Co2PdNb4S12(4 0 -3) in C2/m, nonmagnetic calculation | r²SCAN+rVV10 | surface energy σ 0.28 J/m²
PbTiO4(0 1 0) in P2/c | DFT-r2SCAN | ionization potential (IP) 7.26 eV
NiCo8Rh15S32 in R-3m | DFT-r2SCAN | mass density 5.46 g/cm3 | energy above the convex hull of competing phases 7 meV per atom | E_coh per atom 4.50 eV per atom
ZrTc2 in P63/mmc | DFT-r2SCAN | total magnetic moment per atom 0.00 Bohr magnetons per atom
Sr3Al2O6 in C2/c | DD-RSH-CAM with spin-orbit coupling | calculated DD-RSH-CAM minimum direct gap minus fundamental gap 0.01 eV
CaBi2Nb2O9 in Cmc21 | DFT-r2SCAN | mass density 6.96 g/cm3 | energy above the convex hull of competing phases -26 meV per atom | E_coh per atom 5.70 eV per atom
Y3Pd2Au3 in P4/mmm | DFT-r2SCAN | bulk modulus B0 104 GPa
Sc2HfO5 in Pnma | DFT-HSE06 | calculated band gap Eg 5.02 eV
CuInGeS4 in I-4 | r²SCAN+rVV10 | shear elastic modulus 28 GPa | Young's modulus 70 GPa
Ag7CuAl8O16 in P-6m2 | DFT-HSE06 | formation energy from the elements -2.04 eV per atom
Mg31Ru32AlP32 in Cm | DFT-r2SCAN | cell volume per atom 14.5 Å³ per atom
Ta5W11 in Pm | r²SCAN+rVV10 | formation energy from the elements -0.09 eV per atom
Cu5S4 in P63/mmc | DFT-r2SCAN | cell volume per atom 16.7 Å³ per atom
TiOsSi in Ima2 | DFT-r2SCAN | cell volume per atom 14.2 Å³ per atom
GaAl7O12 in R-3, Co on Ga's site | the study of a defect (r²SCAN, against HSE06's band edges) | defect formation energy for a midgap Fermi level, minimized over the allowed atomic chemical potentials 0.18 eV
ordered Zr0.75Ti0.25N in R-3m | DFT-r2SCAN | total magnetic moment per atom 0.00 Bohr magnetons per atom
ZrS3 in P21/m | optB86b-vdW | energy barrier for interlayer sliding 2.49 meV/Å²
LaOs2Si2 in I4/mmm | DFT-r2SCAN | formation energy from the elements -0.76 eV per atom
karrooite (MgTi2O5) | DFT-r2SCAN | total magnetic moment per atom 0.00 Bohr magnetons per atom
Hf4BN2(0 1 2) in Cmcm | DFT-PBEsol | work function φ 4.22 eV
Mg2ScCr3S8 in R-3m | DFT-HSE06 | calculated minimum direct band gap 2.63 eV
Ba(O2)2 in C2/c | DFT-HSE06 | calculated minimum direct band gap 0.27 eV
LaPd6Si4 in P-6m2 | DFT-r2SCAN | lowest energy change on exchanging the positions of two dissimilar atoms 1.15 eV
ordered CdSe0.8S0.2 in R3m | DFT-r2SCAN | total magnetic moment per atom 0.00 Bohr magnetons per atom